With PET-OMAD-S (machine-learned potential), we obtain for LaSc6AlN8 in C2/m, No. 12 (remark: without LO-TO splitting) a maximum zone-center phonon frequency (no LO-TO splitting) of 651 1/cm.